RPBE-D3//r2SCAN+rVV10 run on Zr(NMe2)4 adsorbed on Si0.5Ge0.5(100)-(2×1), with one Cl on each dimer atom, coverage 0.82 per nm², reacted: split into ZrC6H18N3Cl (with Cl from the surface, unbound) and C2H6N (on Si), 1 Zr-N bond opened (remark: not checked against measurements; one random arrangement of the alloy; other products may be lower) finished: reactive adsorption energy from the gas (negative if exothermic) = -1.46 eV
HSE06 on r2SCAN geometries run on amorphous mixed oxide of indium, gallium and zinc in the atomic proportions 3:1:2, Ga atom (neighbours O at 1.82, 1.84, 1.85 and 1.88 Å; nearest metal Zn at 2.98 Å; 4.24 Å from the defect) at an O vacancy with one H 2.7 Å away (charge 0; as H on metal; the missing O was bonded to 1 In, 1 Ga and 2 Zn; the metals nearest to the vacant site are Ga at 1.7 Å, In at 2.0 Å, Zn at 2.8 Å, Zn at 3.0 Å and Zn at 3.0 Å) (remark: a learned potential made the glass; it may ionize in a larger cell; this form is never the stable one in HSE06) finished: net s spin on the atom (in its PAW sphere) = 0.002 electrons, net p spin on the atom (in its PAW sphere) = 0.001 electrons, net d spin on the atom (in its PAW sphere) = 0.001 electrons
r²SCAN run on silicon carbide (SiC) (F-43m, cubic), under (001)[100] shear, all other stress components relaxed finished: shear modulus (at small strain) = 263 GPa
rev-vdW-DF2 run on CH2CCHCCH* → CH2CCHCC* + H* on η2-CuAl(001) (Al/Cu-terminated, axis convention b < c < a) (remark: this method missed its lab check) finished: activation barrier from the adsorbed reactant = 1.00 eV, energy of the transition state relative to the gas-phase reactant = -2.07 eV
DD-r2SCAN run on beta-gallium oxide (C2/m, monoclinic), C–H defect pair (C_O–H_i), O site type: 3 × Ga at mean 1.91 Å, spin polarization 0 μB at q = +3 and 1 μB at q = +2, metastable minimum used for q = +3 (remark: it has rearranged away from the named sites; one charge is never the lowest (negative U); the host also self-traps holes; such barriers missed their lab check, and real ones can be far lower) finished: classical capture barrier from the configuration-coordinate curves (hole capture at charge +2) = 0.12 eV, Marcus capture barrier (hole capture at charge +2) = 0.12 eV
rev-vdW-DF2 run on the reaction Zr(CH3)CpCl2* → ZrCpCl2* + CH3* on Al-terminated D023-ZrAl3(110) (remark: this method puts whole depositions too far uphill) finished: reaction energy (each species adsorbed separately) = -0.49 eV
HISS run on beta-silicon nitride (P63/m, hexagonal), Al–H defect pair (Al_Si–H_i), total magnetic moment 0 μB for q = 0 and 1 μB for q = -1, metastable configuration at q = 0 (remark: a lower electronic state was found; one charge is never the lowest (negative U); one vibration describes it poorly; from an extrapolated curve; such values missed their lab check) finished: Huang Rhys factor (charge -1, from the geometry of charge 0) = 41
PBEsol ΔSCF on r2SCAN+rVV10 geometries run on non-crystalline InGaZnO4 carrying 6.9 OH per nm² of surface, C atom (in a molecule with no bond to the surface; bonded to H, 2 C and Ru; one of 10 alike) of intact adsorbed RuCp2, θ = 0.86 nm⁻² (remark: not checked against measurements; one small patch, and a learned potential made the glass; the surface is metastable, as it has a lower form) finished: core-level C 1s binding-energy shift (relative to C bonded to H, 2 C and Ru in gaseous RuCp2) = -0.55 eV
one-shot HSE06 on r2SCAN+rVV10 orbitals and geometries run on unsupported 6-cation-layer slab model of the rutile (P42/mnm) GeO2 (110) surface, 2 × 1 lateral supercell, no passivation, N_O ×2 and V_O ×1 per 36 Å² cell, dopants in the second cation plane (remark: not checked against measurements) finished: solution energy (taking up NH3 and giving off H2O) = 2.028 eV per N
r2SCAN on r2SCAN+rVV10 geometries run on substrate-free cubic CeO2 film (Fm-3m fluorite phase, (111) orientation, 6 cation layers), 2 La_Ce and 1 V_O in a bare 1×2 cell of 102 Å², dopants in the first subsurface cation layer (remark: not checked against measurements) finished: solution energy (taking up hexagonal La2O3 and giving off fluorite CeO2) = 0.031 eV per La, change on doping in the vacuum-level step (face near the dopants minus far face) = -0.43 eV
harmonic transition-state theory on optB88-vdW//rev-vdW-DF2 run on reaction AlH2(Cp)* → AlH2* + (Cp)* on Al/Cu-terminated θ-CuAl2(101) (remark: the same calculation in rev-vdW-DF2 missed its lab check on barriers; no saddle was found on the path) finished: log10 of the forward rate constant in s⁻¹ (200 °C) = 7.1, log10 of the forward rate constant in s⁻¹ (300 °C) = 8.2, log10 of the forward rate constant in s⁻¹ (400 °C) = 9.0, log10 of the backward rate constant in s⁻¹ (300 °C, per site at unit coverages) = 8.9, log10 of the reaction probability per collision from the gas (300 °C) = 0.0
r2SCAN+rVV10 run on (Li, Ga) co-doped layered hexagonal ZnO with 25% Li and 25% Ga on the cation sites, layers held flat, 0 GPa, Zn24Li12Ga12O48 quasirandom supercell, single configuration finished: mean Bader charge of Zn = 1.31 e, mean Bader charge of Li = 0.90 e, mean Bader charge of Ga = 1.94 e, mean Bader charge of O = -1.36 e